Calculations on the chromium silicide Cr3Si (Fm-3m, No. 225) (+1.6% uniaxial strain along [001]) with DFT-r2SCAN (remark: doubtful) yield a net spin moment of 0.50 Bohr magnetons per atom. With MACE-MPA-0 (machine-learned potential), we obtain for the hafnium niobium vanadium nitride HfNb2V3N6 (P312, No. 149) a heat of formation of -0.98 eV atom⁻¹. With LAK, we obtain for the Au-Cu-Ga compound AuCuGa4 (P4/mmm, No. 123) a DOS within ~0.2 eV of EF of 0.281 states/eV per atom. Calculations on In4PAsSb2 (I-4, No. 82) with r2SCAN+D3(BJ) (remark: doubtful: the gap is so narrow that the bands may be inverted) yield an electron effective mass of 0.02 mₑ. With DFT-HSE06, we obtain for the silver rhodium sulfide AgRhS2 (P-3m1, No. 164) (on the lattice of NaRhS2) a calculated bandgap energy of 1.10 eV. Calculations on alpha-AuO2F6 (at 3 GPa) with B3LYP yield a largest atomic spin magnetic moment of 0.324 μB. With DFT-HSE06, we obtain for YSH (P63/mmc, No. 194) (+2% biaxial strain in the (11-20) plane) a calculated direct gap Eg,dir of 2.863 eV, a total energy per atom referenced to zero strain of 7.665 meV/atom and a ⟨σ∥⟩ (tension positive) of 3.936 GPa. Calculations on the strontium rhodium lead silicide Sr4Rh4PbSi3 (I4mm, No. 107) with PET-MAD-S 1.6 (machine-learned potential) (remark: doubtful: it relaxed to a cell whose proportions differ from the given one's by over 8%) yield a stiffness matrix element C44 of 32.38 GPa, an isotropic Poisson ratio (VRH) of 0.208, a polycrystalline longitudinal sound velocity of 3.823 km s⁻¹, a polycrystalline transverse sound velocity of 2.322 km s⁻¹ and a θD from the mean sound velocity of 265.1 K. With DFT-PBEsol, we obtain for the manganese gallium nitride Mn3GaN (P4/mmm, No. 123) (remark: not the ground state) a calculated bandgap energy of 0.00 eV. With DFT-r2SCAN, we obtain for the cesium potassium lead fluoride CsKPbF6 (P3m1, No. 156) (-3% biaxial strain in the (0001) plane) a strain along the (0001) plane normal of 3.342 %. Calculations on Ga3BP4 (R3m, No. 160) (-2% uniaxial strain along [0001]) with r2SCAN+D3(BJ)-ATM (remark: doubtful) yield a relative permittivity εr (electronic contribution, averaged over directions) of 9.561 and a zero-frequency electronic refractive index (directional average) of 3.092. With DFT-HSE06, we obtain for the sodium tantalum arsenide NaTaAs2 (I-42d, No. 122) a density of 4.979 g cm⁻³, a mean nearest-neighbor separation of 2.586 angstrom, a unit cell dimension a of 6.589 angstrom, a c of 10.87 angstrom and an average nearest-neighbor distance at the 4-coordinate Na site of 2.987 angstrom.